compound  space group  case  functional  remark  spin density integrated over the atom's Voronoi cell [electrons]
diamond cubic silicon  -  vanadium in an interstitial position, charge +2, spin 3/2, about Td symmetry, nucleus: Si with 4 Si at 2.35 to 2.36 Å, 5.96 Å from the atom with the most spin, mean of 12 alike  r²SCAN on HSE06 geometries  -  0.004
4H-silicon carbide  P6$_{3}$mc, no. 186  H$_\text{i}$–B$_\text{C}$ pair, 4H polytype, charge -1, spin 1/2, on the quasi-cubic site of C, about Cs symmetry, nucleus: Si with 1 H at 1.68 Å, 3 C at 1.87 to 1.90 Å and 1 B at 1.98 Å, 1.68 Å from the atom with the most spin  r²SCAN on HSE06 geometries  this charge is never the stable one  0.051